Calculated properties

Calculations on La-V co-doped m-ZrO2 (P21/c), 6.25 cat% La and 6.25 cat% V (stress-free, one quasi-random Zr28La2V2O64 cell) with HSE06 (remark: not checked against measurements) yield a shortest pseudocubic lattice parameter of 5.165 Å, a bpc (apc ≤ bpc ≤ cpc) of 5.183 Å and a largest of the three pseudocubic cell lengths of 5.410 Å.
With transition-state theory on r2SCAN+rVV10, we obtain for the reaction [C2H3O2]* + HfCl4 → Cl* + [C2H3O2]HfCl3 at a full inhibitor layer of acetic acid (bound by AcOH + NH2* → C2H3O2* + NH3; 4.3 per nm²) on amorphous Si3N4 with 4.3 NH2 and 4.3 NH per nm² (1.16 nm² cell, gas at 10 Pa) (remark: not checked against measurements; its edge-sharing tetrahedra may be unusually reactive; one patch of a glass that a learned potential made; the slab has a lower form; with estimated vibrations) a log10 of net reaction events per site per second at 150 °C, disregarding competing reactions of -21.0, a log10 of net reaction events per site per second at 250 °C, disregarding competing reactions of -14.5 and a log10 of net reaction events per site per second at 350 °C, disregarding competing reactions of -10.1.
With ωB97M-V//ωB97X-D3(BJ), we obtain for electron-impact dissociative attachment of RuOF2 gas forming RuF2 and O⁻ (remark: not checked against measurements; unsure, as CCSD(T) disagrees) a 0 K thermochemical threshold energy of 2.52 eV.
Calculations on one Ni adatom on 2% biaxially tensile-strained free-standing monolayer 1H-MoS2 with two S vacancies, one on each face, as near as they can be with r2SCAN+rVV10 (remark: this method missed its lab check; the top is a crossing of two electronic states) yield a transition-state energy for penetration relative to the free atom of -2.91 eV, an energy at the through-sheet saddle point with respect to bulk nickel of 1.94 eV and an energy at the through-sheet saddle point with respect to an adatom on the defect-free sheet of 0.45 eV.
With BEEF-vdW on rescaled rev-vdW-DF2 geometries, we obtain for N in place of one Ni atom 1.4 Å below the Al-terminated NiAl(100) surface (N relaxes off the site) (remark: the same calculation in rev-vdW-DF2 missed its lab check on pure metals) an E_seg (vs. equivalent site 4.3 Å deep, negative when this site is preferred) of -2.38 eV.
With HSE06 on r2SCAN+rVV10 geometries, we obtain for wurtzite AlN alloyed with Ca and Ge at 12.5% and 12.5% of the cation sites, respectively (stress-free, one quasi-random Al36Ca6Ge6N48 cell, lowest unconstrained path found for polarization reversal in 48 formula units) a calculated E_gap (at the transition state) of 3.38 eV.
With r2SCAN, we obtain for O on As's site next to Si on As's site in zinc-blende GaAs [F-43m] (charge 0, atom: Si with 4 Ga at 2.34 to 2.40 Å, part of the defect) a ground-state Bader charge of Si of -0.08 e.
With PBEsol, we obtain for ZrO2 (polar orthorhombic Pca2₁) doped with Be on 3.12% of the cation sublattice and charge-balanced by vacancies on 1.56% of O sites ((001) film at +2% biaxial strain, one quasi-random Zr31BeO63 cell, single domain, axis 1 the long one and 3 along the polarization as counted from fluorite) (remark: not checked against measurements) a second-order elastic constant C44 of 70 GPa, a second-order elastic constant C55 of 47 GPa and a second-order elastic constant C66 of 82 GPa.
With r2SCAN+rVV10//rev-vdW-DF2, we obtain for EtCpH adsorbed on Ru(0001) (EtCpH: 1-ethylcyclopentadiene) (remark: the same calculation in rev-vdW-DF2 missed its lab check) a ΔE_ads (negative for stable adsorption) of -2.86 eV and a formation energy referenced to gas-phase CH4 and H2 of 5.16 eV.
With r2SCAN-D4//ωB97X-D3(BJ), we obtain for the reaction Te(SiH3)(g) → Te(g) + SiH3(g) (remark: not checked against measurements) a bond dissociation energy at 0 K of 2.60 eV.
With r2SCAN+rVV10, we obtain for the reaction O-MoCl4* + Si2H6 → O-MoHCl3* + SiH2(SiH3)Cl (ligand swap with a co-reactant; following O-H* + MoCl5 → O-MoCl4* + HCl; the grafted Mo is bonded to one O of the surface) on α-cristobalite SiO2(101) with 4.9 single Si-OH groups per nm² (1.63 nm² cell) a TS distance between the Mo and H atoms that become bonded of 1.78 Å, a TS distance between the Si and Cl atoms that become bonded of 2.44 Å, a d(H–Si) at the TS (bond cleaved) of 1.67 Å, a d(Mo–Cl) at the TS (bond cleaved) of 2.54 Å and a lower bound on ν_imag at the transition state of 137 cm^-1.
With r2SCAN ΔSCF, we obtain for an O atom (neighbours Ga at 1.81 Å (which has 4 O), Zn at 1.93 Å (4 O), In at 2.04 Å (5 O)) in low-density amorphous structure of InGaZnO4 at 5.24 grams per cubic centimetre (defect-free, quenched sample 5) (remark: not checked against measurements; a learned potential made the glass) an O 1s core-level binding energy shift relative to the O average in the defect-free film of -0.52 eV.
With RPBE+D4, we obtain for hydrogen at the coincidence interface joining Cu(111) to a graphene bilayer (one solute atom per 0.66 nm², matched at 12:13 surface cells, rotated by 16.1°, graphene strained by -1.5% and -1.5%) (remark: the same calculation in r2SCAN missed its lab check; an idealized interface, with no sites tried inside the graphene) a solute-induced change in the work of separation per solute atom in the Rice-Wang model, solute on the Cu side after fracture (negative = embrittling) of -0.13 eV.
Calculations on the reaction 2 Al(CH3CH(CH2)CH3)3(g) + Cu(acac)2(g) → CuAl2(s) + 2 Hacac(g) + 6 CH3C(CH2)CH3(g) + 2 H2(g) (Hacac: acetylacetone (enol), acac: acetylacetonate) with ωB97M(2) with measured sublimation enthalpies and rev-vdW-DF2's formation energy of the solid (remark: the same calculation in ωB97M-V missed its lab check) yield a reaction enthalpy at 298 K of 2.67 eV.
With r2SCAN, we obtain for Mg on Hf's site in a stack of amorphous HfO2 between TiN(001) electrodes with 5.2 more O per nm² (3.1 Å from the electrode's outer plane at interface 1, in the amorphous HfO2, at a site bonded to 1 N + 7 O, 8.6×10¹³ per cm²) (remark: one site in one model; includes a wider rearrangement of the stack; only its sign was checked against measurements) a change in electron barrier height, ΔΦB,n (positive = higher EWF) of 0.13 eV.
With RPBE-D3//r2SCAN+rVV10, we obtain for NO adsorbed on hydroxylated bixbyite Y2O3(111), with 3.1 bridging OH per nm² (coverage 0.52 per nm², intact) (remark: not checked against measurements) a binding energy to the surface (negative if bound) of -0.17 eV.